Simulation summary

With HSE06, we obtain for Mn2OCl2 [Fdd2, no. 43] a formation energy of -1.68 eV/atom.

With r2SCAN, we obtain for TlGaF4 [I4/mcm, no. 140] a volume of 14.7 Å³/atom.

Calculations on rubidium tetrafluoroaluminate [P-62m, no. 189] with the RPA on formation and cohesion (on PBEsol's orbitals) yield a formation energy by the RPA of -3.55 eV per atom and a cohesive energy by the RPA of 4.61 eV per atom.

Calculations on LiNb3Ir3Ga3 [I-4m2, no. 119] with r2SCAN yield a formation energy of -0.58 eV/atom.

With PBE, we obtain for LiBeN [P2_1/c, no. 14] a density of 1.94 g/cm³ and a cohesive energy of 4.41 eV/atom.

Calculations on Cs2HfF6 [P-3m1] with G₀W₀@r2SCAN, before the exciton yield a theoretical band gap by G0W0, before the exciton of 11.83 eV.

Calculations on K2AuAs [P3_121, no. 152] with r2SCAN yield a volume of 32.5 Å³/atom.

With r2SCAN+rVV10, we obtain for BiInSe3 [R3m, no. 160] a formation energy of -0.55 eV/atom.

With r2SCAN, we obtain for zinc cyanamide [P6_3/mmc, no. 194] a formation energy of -0.09 eV/atom.

Calculations on thallium tetrafluoroborate [Pnma, no. 62] with r2SCAN yield a density of 5.24 g/cm³, an energy above competing phases of -147 meV/atom and a cohesive energy of 4.80 eV/atom.

With r2SCAN+rVV10, we obtain for LiMn4AsTe3 [P222_1, no. 17] a volume of 25.7 Å³/atom.

Calculations on RbNaBe2O3 [Pna21] with r2SCAN+rVV10 yield a bulk modulus of 60 GPa.

Calculations on YRe2B6 [Immm, no. 71] with PBE yield a net magnetic moment of 0.00 μB/atom.

With r2SCAN, we obtain for Mg4ZnO5 [I4/m, no. 87] a net magnetic moment of 0.00 μB/atom.

Calculations on MgHg2Cl6 [C2/m, no. 12] with r2SCAN yield a density of 4.66 g/cm³, an energy above competing phases of 76 meV/atom and a cohesive energy of 2.33 eV/atom.

With r2SCAN, we obtain for Y2ZrO5 [P2_1/m, no. 11] a net magnetic moment of 0.00 μB/atom.

With r2SCAN, we obtain for KRhF7 [C2/m, no. 12] a formation energy of -1.78 eV/atom.

Calculations on (H3O)CoBr3 [R3c, no. 161] (element: Co) with PBEsol+U+V (U and V by linear response) yield a band gap by PBEsol+U+V of 2.77 eV.

With HSE06, we obtain for TlUO3 [Pm-3m, no. 221] a theoretical band gap of 3.56 eV.

With HSE06, we obtain for LiCaAs [Pnma, no. 62] a theoretical least direct gap of 1.83 eV, a density of 3.29 g/cm³ and an energy above competing phases of -81 meV/atom.

With r2SCAN+rVV10, we obtain for PtSnI6 [R3, no. 146] a formation energy of -0.29 eV/atom.

With r2SCAN, we obtain for Lu2PtAl3 [P6_3/mmc, no. 194] a volume of 18.3 Å³/atom.

Calculations on rhombohedral chromium(III) chloride [R-3, no. 148] with r2SCAN+rVV10 yield an exfoliation energy of 12.9 meV/Å².

With r2SCAN+rVV10, we obtain for Cu3BrCl2 [Cmc2_1, no. 36] a formation energy of -0.48 eV/atom.